compound & space group & functional & remark & ΔH_mix relative to Mg2Ge3O8 (C2/m) and Mg2Sn3O8 (C2/m) [meV/atom] \\
\hline
monoclinic Ge2 Mg2 O8 Sn1 & C2/m, No. 12 & DFT-PBEsol & doubtful: the cell and its end members may not have kept one structure & 18.89 \\